Task: estimate the r²SCAN result for rhombohedral Ta27Fe24Si (R-3m, #166).
Answer: bulk modulus B 201 GPa

Q: What does r²SCAN give for trigonal Sc3In2B4 (P-3m1, #164)?
A: The enthalpy of formation is -0.66 eV atom⁻¹.

Q: What does HSE06+D3 give for Cs2NaSb (P63/mmc)?
A: The enthalpy of formation is -0.52 eV atom⁻¹.

Q: What does r²SCAN give for B19 WIr(111) surface?
A: The E_vac − EF is 4.94 eV.

Task: estimate the r²SCAN result for orthorhombic VSbO5(021) surface (P2_12_12_1, #19).
Answer: VBM depth below vacuum 8.58 eV

Q: What does DD-RSH-CAM with spin-orbit coupling give for tetragonal LiBaSr2CuSc2O5Te2 (I-4m2, #119)?
A: The calculated band gap is 3.36 eV.

Q: What does r²SCAN+rVV10 give for RaTiN2 (Cmce)?
A: The enthalpy of formation is -1.48 eV atom⁻¹.

Task: estimate the r²SCAN+rVV10 result for tetragonal RaTa18Mo16As4 (P4/mmm, #123).
Answer: enthalpy of formation -0.30 eV atom⁻¹

Task: estimate the r²SCAN result for trigonal LiPt5Cu3 (P-3m1, #164).
Answer: enthalpy of formation -0.27 eV atom⁻¹

Q: What does r²SCAN+U give for Rb2TiCl4 (C2/c)?
A: The bulk modulus B is 17 GPa.

Q: What does r²SCAN give for hexagonal Pt2SbTe (P-6m2, #187)?
A: The enthalpy of formation is -0.30 eV atom⁻¹.

Q: What does r²SCAN give for orthorhombic HfTi3O8 (C222, #21)?
A: The mean atomic volume is 12.1 Å³/atom.